formula, symmetry, system, functional, calculated occupied-unoccupied gap [eV]
ordered W₀.₅Mo₀.₅S₁.₅Te₀.₅, P3m1, "substitutional indium impurity at the tungsten site, 1-in-4 replacement", rev-vdW-DF2, 0.000